At the GGA-PBEsol level, orthorhombic Au3Cu3Sn2 (Pmmm, No. 47) shows a formation energy per atom of -0.02 eV/atom. At the rVV10 level, trigonal Er2CCl2 (P-3m1, No. 164) shows a formation energy per atom of -1.66 eV/atom. At the rMS-RPBEl level, orthorhombic TiAu4 (Pnma, No. 62) (remark: doubtful: it includes the strain energy of another functional's geometry) shows a formation energy per atom of -0.37 eV/atom. At the HSE level, CeNF (R-3m) shows a formation energy per atom of -2.80 eV/atom. At the HSE level, monoclinic TlInSe (C2/m, No. 12) (remark: doubtful: it includes the strain energy of another functional's geometry) shows a formation energy per atom of -0.38 eV/atom. According to r²SCAN, K2HfTaO6 (P4/mmm) has a formation energy per atom of -2.88 eV/atom. At the HSE level, orthorhombic TaWIrCo5 (Amm2, No. 38) shows a formation energy per atom of 0.23 eV/atom. At the GGA-PBEsol level, orthorhombic Y2ScGaN4 (Pmm2, No. 25) shows a formation energy per atom of -1.42 eV/atom. At the r²SCAN level, hexagonal YIr2In (P63/mmc, No. 194) shows a formation energy per atom of -0.52 eV/atom. According to HSE, trigonal Mg2Au2AsSb (P3m1, No. 156) (remark: doubtful: it includes the strain energy of another functional's geometry) has a formation energy per atom of -0.37 eV/atom. At the HSE level, CdAuSb (P63mc) (remark: doubtful: it includes the strain energy of another functional's geometry) shows a formation energy per atom of -0.06 eV/atom. According to GGA-PBEsol, monoclinic RuInSe4 (P21/c, No. 14) has a formation energy per atom of -0.32 eV/atom.